First-principles data

Task: estimate the LAK on r2SCAN geometries result for an In atom (neighbours O at 2.06, 2.08, 2.12, 2.21, 2.34 and 2.44 Å; nearest metal Ga at 3.06 Å; 2.89 Å from the defect) at interstitial H (charge 0; as H on metal; nearest metals Zn at 1.8 Å, In at 2.4 Å, Zn at 2.5 Å, In at 2.9 Å and Ga at 3.2 Å) in InGaZnO4 (amorphous, low density, 5.53 g/cm³) (remark: a learned potential made the glass; the isotropic part lacks core polarization; this form is never the stable one in HSE06).
Answer: isotropic ¹¹⁵In hyperfine coupling -21.9 MHz, principal ¹¹⁵In hyperfine value (smallest in size) -21.0 MHz, principal ¹¹⁵In hyperfine value (middle in size) -21.3 MHz and principal ¹¹⁵In hyperfine value (largest in size) -23.3 MHz